Calculated properties

compound & space group & case & theory & electron affinity [eV] \\
\hline
hexagonal FeInO3 & P63/mmc & (10-10) surface, ending in FeO2 over In2O2, from the bulk band edges & r2SCAN+U & 3.82 \\